Computed values

According to AM05, Ru substituting for Ti in NiAs-type TiSe (P63/mmc) (1 in 18) has an electronic DOS in a window of about ±0.4 eV centered on the Fermi energy of 0.788 states/eV per atom.

According to r²SCAN+rVV10, YNi4Zn8 (C2/m, monoclinic) has an electronic DOS in a window of about ±0.4 eV centered on the Fermi energy of 0.495 states/eV per atom.

At the DFT (LDA) level, Sn(Al) (site 2 of 2) in D022 vanadium trialuminide (I4/mmm, tetragonal) (1 in every 27 substituted) (remark: doubtful: the average over energy may be far from the value at the Fermi level itself, and can even change the other way) shows an electronic DOS in a window of about ±0.4 eV centered on the Fermi energy of 0.346 states/eV per atom.

At the SG4 level, NiAu2Sn4 (C2/m) shows an electronic DOS in a window of about ±0.4 eV centered on the Fermi energy of 0.443 states/eV per atom.

According to DFT (r2SCAN), a neutral Bi-on-In antisite (site 2 of 2) in In3BiTe4 (I4/mmm) (32-atom cell) has an electronic DOS in a window of about ±0.4 eV centered on the Fermi energy of 0.433 states/eV per atom.

At the DFT (r2SCAN) level, a vanadium atom occupying a Zr lattice site (next to 4 Hf, 4 Zn and 4 Zr) in HfZr4Zn3 (P4/mmm, tetragonal) (1 in every 16 substituted) shows an electronic DOS in a window of about ±0.4 eV centered on the Fermi energy of 0.753 states/eV per atom and a spin polarization near the Fermi level of -0.68 %.

According to DFT (r2SCAN), Ga substituting for Cu in Ca2CuO3 (Immm) (1 in 5) has an electronic DOS in a window of about ±0.4 eV centered on the Fermi energy of 0.150 states/eV per atom.

According to WC, Ta(W) (12-fold site) in TiW (R3, rhombohedral) (1 in every 16 substituted) has an electronic DOS in a window of about ±0.4 eV centered on the Fermi energy of 1.095 states/eV per atom.